formula & space group & system & experiment & theory & result \\
\hline
ZrO₂ (zirconium dioxide) & Pca2₁ & (111) surface & ZrO2 (monoclinic, P21/c): mean surface energy 1.9 J/m² (surface enthalpy, derived from experimental data) & r²SCAN+rVV10 & surface energy 1.57 J/m^2 \\
NaLiTe & Pnma & - & - & PBE0 & total magnetic moment per atom 0.00 μB per atom \\